Computed values

compound	space group	theory	heat of formation [eV per atom]
LiAg2NiSbO5	C2/m, No. 12	r2SCAN+U	-1.28
LuPt2Sn	P63/mmc, No. 194	r²SCAN	-1.06
FePbAs	Pmma, No. 51	r²SCAN	0.05
Fe4Co3Si	Im-3m, No. 229	r²SCAN	-0.15
CsClO4·H2O	P21, No. 4	r2SCAN+rVV10	-0.87
Ag5InSe4	P21, No. 4	r2SCAN+rVV10	-0.23
Y2Cu15Al2	R-3m, No. 166	r²SCAN	-0.18
LiAgMnTe2	Fdd2, No. 43	r²SCAN	-0.59
AgPbI3	R-3, No. 148	r2SCAN+rVV10	-0.52
Na2Mn(SO4)F2	C2/c, No. 15	r²SCAN	-2.22
Cs2PdAs2	Cmcm, No. 63	PBE	-0.53
Ni4Be3H	I-4m2, No. 119	r²SCAN	-0.34